Calculated properties

Calculations on a Ga atom (bonded to 5 O at 1.91 to 1.99 Å) in a-InGaZnO₄ at a low density of 5.53 g/cm³ (pristine structure from quench run 2) with r2SCAN with semicore states (remark: such values missed their lab check; a learned potential made the glass) yield a gallium-71 quadrupolar coupling C_Q of 17.3 MHz.